First-principles data

Calculations on interstitial H in Cd3(BO3)2 in Pnnm with the study of a defect (r²SCAN, against HSE06's band edges) yield a defect's formation energy in mid-gap, under the growth that favours it of 0.45 eV.

With the study of a defect (r²SCAN+rVV10, against HSE06's band edges), we obtain for interstitial H in HgBe2Te3 in I-4m2 a defect's formation energy in mid-gap, under the growth that favours it of 1.41 eV.

With the study of a defect (r²SCAN, against HSE06's band edges), we obtain for a H interstitial (H_{i}) in zinc beryllium telluride (ZnBe4Te5) in R3m a defect's formation energy in mid-gap, under the growth that favours it of 1.34 eV.

With the study of a defect (r²SCAN, against HSE06's band edges), we obtain for interstitial H in NbO2 in P21/c a defect's formation energy in mid-gap, under the growth that favours it of 1.27 eV.

With the study of a defect (r²SCAN, against HSE06's band edges), we obtain for a Rb-for-Sr substitution (Rb_{Sr}) in SrSiP2 in I-42d a defect's formation energy in mid-gap, under the growth that favours it of 0.47 eV.

Calculations on interstitial H in Ge in P43212 with the study of a defect (r²SCAN, against HSE06's band edges) yield a defect's formation energy in mid-gap, under the growth that favours it of 1.46 eV.

Calculations on interstitial F in BeSiN2 in Pca21 with the study of a defect (r²SCAN, against HSE06's band edges) yield a defect's formation energy in mid-gap, under the growth that favours it of 6.33 eV and a mid-gap cost of interstitial F from its element of 2.04 eV.

With the study of a defect (r²SCAN+rVV10, against HSE06's band edges), we obtain for Pd on Ag's site in Ag2CdSnSe3S in Cm a defect's formation energy in mid-gap, under the growth that favours it of 1.15 eV.

Calculations on a Zn-for-Ga substitution (Zn_{Ga}) in orthorhombic AgGaS2 with the study of a defect (r²SCAN+rVV10, against HSE06's band edges) yield a defect's formation energy in mid-gap, under the growth that favours it of 0.15 eV.

Calculations on interstitial H in Zn2TiO4 in R-3 with the study of a defect (r²SCAN, against HSE06's band edges, with one trapped carrier's self-interaction removed) yield a defect's formation energy in mid-gap, under the growth that favours it of 0.38 eV.

With the study of a defect (r²SCAN, against HSE06's band edges), we obtain for a F-for-O substitution (F_{O}) in thortveitite (Sc2Si2O7) in C2/m a defect's formation energy in mid-gap, under the growth that favours it of 0.09 eV.

With the study of a defect (r²SCAN, against HSE06's band edges), we obtain for a N-for-O substitution (N_{O}) in cerussite (PbCO3) in Pnma a defect's formation energy in mid-gap, under the growth that favours it of 2.25 eV.

Calculations on a B-for-Ge substitution (B_{Ge}) in MgGa3GeN5 in Cmc2_1 with the study of a defect (r²SCAN, against HSE06's band edges, with one trapped carrier's self-interaction removed) yield a defect's formation energy in mid-gap, under the growth that favours it of 2.05 eV.

With the study of a defect (r²SCAN, against HSE06's band edges, with one trapped carrier's self-interaction removed), we obtain for P on S's site in Sr3GeS4 in Pmn21 a defect's formation energy in mid-gap, under the growth that favours it of 1.41 eV.

Calculations on a Sb-for-U substitution (Sb_{U}) in ReO3-type UO3 with the study of a defect (r²SCAN, against HSE06's band edges) yield a defect's formation energy in mid-gap, under the growth that favours it of 1.24 eV.

With the study of a defect (r²SCAN, against HSE06's band edges), we obtain for a Cl interstitial (Cl_{i}) in tetragonal Lu2Ge2O7 a defect's formation energy in mid-gap, under the growth that favours it of 3.82 eV and a mid-gap cost of interstitial Cl from its element of 2.62 eV.